Compound	Space group	Theory	Formation energy [eV per atom]
ordered Hf0.25Ti0.75N	C2/m	DFT (PBE)	-1.73
SnHf2SiO8	Imm2	r2SCAN meta-GGA	-2.94